{"compound": "gaseous PH2Br", "system": "name: bromophosphine", "method": "ωB97M-V//ωB97X-D3(BJ)", "P 3p share of the extra electron's orbital in the relaxed anion [%]": 65, "Br 4p share of the extra electron's orbital in the relaxed anion [%]": 31, "root-mean-square radius of the extra electron's orbital in the relaxed anion [Å]": 2.2}
{"compound": "zinc-blende gallium(III) arsenide", "space_group": "F-43m", "system": "hydrogen interstitial defect (H_i), charge -1, atom: As with 4 Ga at 2.44 to 2.91 Å, 4.6 Å from the defect", "method": "HSE06 ΔSCF on r2SCAN geometries", "remark": "such values missed their lab check; one k-point can split like atoms by about 0.3 eV", "core-level As 3d binding-energy shift (relative to the perfect crystal) [eV]": -0.70}